Compound & Space group & System & Method & Remark & Result \\
\hline
KAgAl$_2$Br$_8$ & P$\bar{3}$ & - & r²SCAN+rVV10 & - & nearest-neighbour bond length d(Al–Br) 2.30 Å; nearest-neighbour bond length d(Ag–Br) 2.84 Å; nearest-neighbour bond length d(K–Br) 3.81 Å \\
SrPdSn$_2$Si & I4mm & - & r2SCAN meta-GGA & - & intraband plasma frequency 4.37 eV; v$_F$,rms 7.47 ×10⁵ m/s; resistivity–mean free path product (ρλ) 20.5 ×10⁻¹⁶ Ω m²; ω$_p$,min 3.98 eV; largest intraband plasma frequency 4.55 eV; resistivity–mean free path product along the best axis 19.8 ×10⁻¹⁶ Ω m² \\
Sc4RhZn2In & R-3m & - & r2SCAN meta-GGA & - & absorption cross section per particle volume (C$_{abs}$/V) for a small sphere immersed in water, 400 to 700 nm 17 μm²/μm³; absorption cross section per particle volume (C$_{abs}$/V) for a small sphere immersed in water, 700 to 1350 nm 7.7 μm²/μm³ \\
MoRh$_2$Cu & I4/mmm & - & r2SCAN meta-GGA & - & Fermi-level DOS projected onto Mo 4d orbitals (per eV per Mo atom) 0.71; Fermi-level DOS projected onto Rh 4d orbitals (per eV per Rh atom) 0.43; Fermi-level DOS projected onto Cu 3d orbitals (per eV per Cu atom) 0.15 \\
PdZnAl & I4mm & - & r2SCAN meta-GGA & - & C11 164 GPa; C12 146 GPa; C13 109 GPa; C33 211 GPa; C44 83.9 GPa; C66 62.2 GPa \\
Sn$_2$AsSe$_4$ & Cc & - & r²SCAN+rVV10 & - & intraband plasma frequency 1.22 eV; v$_F$,rms 3.65 ×10⁵ m/s; resistivity–mean free path product (ρλ) 124 ×10⁻¹⁶ Ω m²; ω$_p$,min 0.90 eV; largest intraband plasma frequency 1.50 eV; resistivity–mean free path product along the best axis 87.6 ×10⁻¹⁶ Ω m² \\
C$_8$H$_5$ClN$_2$O$_6$ & P$\bar{1}$ & - & r²SCAN+rVV10 & - & hole effective mass at 19° from the a* axis 6.6 mₑ; effective hole mass along a direction tilted 18° from the c axis 18 mₑ \\
Ca$_2$Mg$_5$Si$_8$O$_{22}$(OH)$_2$ & C2/m & - & r2SCAN meta-GGA & - & electron effective mass at 3° from c* 0.46 mₑ; m$_e$*[010] 0.49 mₑ; m$_e$* at 3° from a 0.53 mₑ \\
UPoO & P4/nmm & - & r²SCAN+rVV10 & - & magnetization M 0.67 μB per atom \\
ZrTi$_4$Zn & P4/mmm & - & r2SCAN meta-GGA & - & imaginary dielectric function ε$_2$ (interband only) at 3 eV 15; imaginary dielectric function ε$_2$ (interband only) at 5 eV 6.7 \\
HoCuSi & P63/mmc & - & HSE06 hybrid DFT & 4f levels left out & calculated electronic band gap 0.00 eV \\
Nd$_5$Ir$_3$ & P4/ncc & 193Ir Mössbauer spectrum & r2SCAN meta-GGA & - & mean IS (vs. metallic Ir) 2.35 mm/s \\